[scalar-relativistic Hartree-Fock] neutral Hf atom interacting with a neutral Hg atom in vacuum, lowest electronic state found, relative to the separated-atom limit (remark: not checked against measurements): interaction energy at a separation of 1 Å = 316.3 eV
[scalar-relativistic LDA] neutral Lu atom interacting with a neutral Re atom in vacuum, lowest electronic state found, relative to the separated-atom limit (remark: not checked against measurements; lacks spin-orbit coupling, which matters here): interaction energy at a separation of 1.1 Å = 149.3 eV, interaction energy at a separation of 1.2 Å = 88.64 eV, interaction energy at a separation of 1.3 Å = 52.00 eV, interaction energy at a separation of 1.4 Å = 29.60 eV, interaction energy at a separation of 1.5 Å = 16.01 eV, interaction energy at a separation of 1.6 Å = 7.976 eV